Computed values

Compound, Space group, Method, Result
tetragonal BaAg4Te3, "P4/mmm, No. 123", r²SCAN+rVV10, highest phonon frequency 145 cm-1; highest longitudinal phonon frequency at gamma 145 cm-1; mean phonon frequency 76 cm-1; Debye temperature of the mean phonon frequency 146 K; widest phonon gap 0 cm-1; zero point energy 14.1 meV/atom
orthorhombic V4SiTe4, "Pbam, No. 55", r²SCAN+rVV10, highest phonon frequency 650 cm-1; mean phonon frequency 203 cm-1; Debye temperature of the mean phonon frequency 389 K; widest phonon gap 13 cm-1; zero point energy 37.7 meV/atom; isochoric specific heat at 298 K 0.274 J/(g K)